Calculated properties

Q: What does r2SCAN with HSE06 band edges give for an Auᵢ center in Ga₃AlP₄ [P4̄3m, no. 215] (atomically ordered alloy) (remark: a lower state may be missing; a further charge may be stable)?
A: The highest stable defect charge state is 1 e and the lowest stable defect charge state is -1 e.

Q: What does HSE06 ΔSCF on r2SCAN geometries give for the (La_Hf–Cuᵢ) defect complex in m-HfO₂ (charge -2, atom: O with 1 Cu at 2.00 Å, 2 Hf at 2.07 to 2.13 Å, 1 La at 2.43 Å and 1 O at 2.59 Å, 2.0 Å from the defect) (remark: such values missed their lab check)?
A: The O 1s core-level shift relative to the same site in the perfect crystal is -1.00 eV and the ΔE_B(O 1s) relative to the perfect-crystal O site average is -1.26 eV.

Q: What does ωB97M-V/SMD//B3LYP-D4 give for the transition state of the second step of aqueous silicon–nitrogen bond cleavage by HF in the silicon nitride model compound Si(NH₂)₃–NH₂ (6 further explicit waters, etchant at 1 mol/L, associative path; at this point: Si-N breaks)?
A: The WBI(Si–N_leaving) is 0.17, the IAO charge on the central Si atom is 1.81 e and the intrinsic atomic orbital (IAO) charge of the departing nitrogen is -0.82 e.

Q: What does harmonic transition-state theory on rev-vdW-DF2 give for *CH₃CH(CH₃)OH → *CH₃CH(CH₂)OH + *H on CO*-precovered Ir(111), 7.8 CO* nm⁻² (simulation cell of 1.03 nm² in the surface plane) (remark: this method missed its lab check on clean surfaces' barriers; the layer rearranges into a higher form than its reference, and a lower one may exist; may be too fast, as any rise to the separated fragments isn't counted)?
A: The log10 k_f(200 °C) in s⁻¹ is 2.4, the log10 k_f(300 °C) in s⁻¹ is 4.1, the log10 k_f(400 °C) in s⁻¹ is 5.3 and the log10 of the reactive sticking probability at 300 °C, assuming no blocking by the layer is -9.6.

Q: What does HSE06 on r2SCAN geometries give for an In atom (bonded to 6 O; to 5 O without the defect; 3.57 Å from the defect) at an O vacancy with one H 2.6 Å away (charge -1; as H on metal; the missing O was bonded to 2 In and 2 Zn; the metals nearest to the vacant site are Zn at 1.6 Å, In at 1.9 Å, In at 2.1 Å, Zn at 2.5 Å and Zn at 3.5 Å) in amorphous oxide with a metal composition of In:Ga:Zn = 2:1:1 (remark: such values missed their lab check, which had only other elements; a learned potential made the glass; metals trap two of the electrons, and in HSE06 such forms are almost never as stable as charge +1; the sign means little, as η is near 1)?
A: The quadrupole coupling constant C_Q of ¹¹⁵In is 131 MHz.

Q: What does LAK on r2SCAN geometries give for an In atom (bonded to 5 O at 2.06 to 2.24 Å) in amorphous oxide with a metal composition of In:Ga:Zn = 3:1:1 (quenched sample no. 5, free of defects) (remark: such values missed their lab check, which had only other elements; a learned potential made the glass)?
A: The quadrupole coupling constant C_Q of ¹¹⁵In is -171 MHz.

Q: What does HSE06 on r2SCAN geometries give for an In atom (bonded to 5 O; to 4 O without the defect; 3.86 Å from the defect) at an O vacancy (charge 0; the missing O was bonded to 4 In; nearest metals In at 1.8 Å, In at 2.0 Å, In at 2.4 Å, In at 2.7 Å and In at 3.6 Å) in amorphous oxide with a metal composition of In:Ga:Zn = 4:1:1 (remark: such values missed their lab check, which had only other elements; a learned potential made the glass; it may ionize in a larger cell)?
A: The quadrupole coupling constant C_Q of ¹¹⁵In is 176 MHz.

Q: What does TASK on r2SCAN geometries give for InGaZnO4 (R3m) with I on 1.56% of the O sites (7.7×10²⁰ cm⁻³) (crystal with Ga and Zn in separate layers, periodic array of neutral dopants, site beside 1 Ga and 3 Zn, at the undoped r2SCAN lattice, no spin-orbit coupling) (remark: not checked against measurements)?
A: The ΔE_VBM (doped minus undoped, host cores aligned) is -0.033 eV, the unfolded spectral weight of the valence band maximum is 70 %, the atom-projected weight of I at the valence band edge E_V is 12 %, the energy shift of the bottom of the conduction band on doping, with the cores of the host atoms lined up is -0.045 eV, the band-unfolding weight of the CBM state is 97 % and the iodine character of the conduction band edge is 0.7 %.

Q: What does optB86b-vdW give for an antiparallel bilayer of H-WTe2 on GaS in AbbA AcA stacking (stacking sequence read from the bottom up, capital letters denote anions, lattice-matched by strain) (remark: not checked against measurements; sensitive to the choice of valence shells)?
A: The total energy minus that of the AbbA BaB structure is 72.63 meV per unit cell and the interlayer distance between facing atomic planes is 3.932 angstrom.

Q: What does r2SCAN on r2SCAN+rVV10 geometries give for a surface Si atom (bonded to H and 2 Si, and to P of the adsorbate; 1.5 Å below the adsorbate-free surface's top heavy atom) beside reacted PCl3 (split into Cl2P (on Si) and Cl (on Si)) on Si(100)-(2×1), with one OH and one H on each dimer, and every OH on the same side of the row (coverage 0.85 per nm²) (remark: the surface is metastable, as it has a lower form; other products may be lower)?
A: The ground-state q_Bader(Si) is 0.93 e and the Bader charge on core-ionised Si, counting the hole's positive charge is -0.37 e.

Task: estimate the HISS result for an O vacancy near the interface of orthorhombic Hf0.5Zr0.5O2(100) on amorphous Al2O3 (2.3 Å into the amorphous Al2O3 from interface 1, at a site bonded to 3 Al, Fermi level at the VBM of orthorhombic Hf0.5Zr0.5O2, against O2 molecules) (remark: one site in one model; a lower structure may be missing; not checked against measurements).
Answer: defect formation energy E_f for q = +2 -2.64 eV

Q: What does rev-vdW-DF2 give for the reaction CO* → C* + O* on Si-terminated TaSi2(10-12) precovered with 5.9 O per nm² (1.53 nm² cell) (remark: not checked against measurements; the surface itself rearranges)?
A: The energy of reaction with all species adsorbed separately is -1.54 eV.